DFT results

r2SCAN run on HfRe2 (P63/mmc), under biaxial strain of +1.5% in the (0001) plane finished: lowest optical-branch frequency at the BZ center (negative for an imaginary mode) = 68.90 cm⁻¹